Compound	Space group	Case	Theory	Remark	Result	lab value
LaPtSn2Si	I4mm	-	r2SCAN+SOC	-	average volume per atom 22.9 Å³/atom	-
CFN	Pmmn	-	HSE06+D3	-	average volume per atom 18.0 Å³/atom	-
LiLaNiSi	F-43m	-	TASK	-	hole effective mass (harmonic mean over directions) 0.800 m₀	-
TaO2	I4_1/a	-	GGA-PBEsol	-	conduction-band effective mass 1.52 m₀	-
CuAu-type NiPt	-	+1.5% shear strain between [001] and [100]	r²SCAN	-	calculated band gap 0.00 eV	unstrained Pt0.5Ni0.5 (alloy, disordered fcc, Fm-3m): band gap = 0 eV (a metal, no gap)
NbS2	I4_1/a	-	GGA-PBEsol	-	lowest zone-center optical phonon frequency (negative if imaginary) 48.33 cm⁻¹	-
Na3TeF	Pm-3m	+1.5% biaxial strain in the (001) plane	DSH	-	calculated band gap 3.74 eV	-
B2 RhMn	-	-	HSE06	-	D(E) averaged from about 0.2 eV below to about 0.2 eV above EF 0.435 states/eV per atom; spin polarization near EF 38.31 %; largest local spin magnetic moment μ_spin 4.088 Bohr magnetons	RhMn (tetragonal CuAu (L1_0) type, P4/mmm): ordered moment = 2.3 μB (for Mn, 77 K, neutron diffraction)
B2Al3P5	R3m	-	PET-OMat-S (machine-learned potential)	-	C44 52.54 GPa; ν_VRH 0.251; empirically estimated Vickers hardness 8.989 GPa; aggregate compressional wave velocity VP 8.476 km s⁻¹; shear sound speed (polycrystalline) 4.887 km s⁻¹; Debye temperature from elastic constants 626.4 K	-
Fe3Pt2Ni	C2/m	at 9 GPa	HSE06	-	net magnetization 1.80 μB/atom	-
C14H18Ag2Cl4N2	C2/m	-	TASK	doubtful	conduction-band effective mass 2.06 m₀	-
TaAg6Al5	Cmmm	-	HSE06	doubtful: it includes the strain energy of another functional's geometry	E_form 0.09 eV per atom	-